compound	symmetry	system	method	result
InSnBr3	R-3	(10-10) surface, 8.9 Å film	DFT (r2SCAN)	theoretical electronic band gap 2.62 eV
MnCoPtAl	F-43m, No. 216	(110) surface plane, film 4.2 angstroms in thickness	DFT (r2SCAN)	net spin moment 1.45 μB/atom
Hf2Ni3Cu4	C2/m, No. 12	-	DFT (PBEsol)	lowest zone-center optical phonon frequency (negative if imaginary) 79.19 cm-1
LaNiSiN	P4/nmm, No. 129	(100) surface plane, film 7.6 angstroms in thickness	r2SCAN+rVV10	vacuum work function 2.96 eV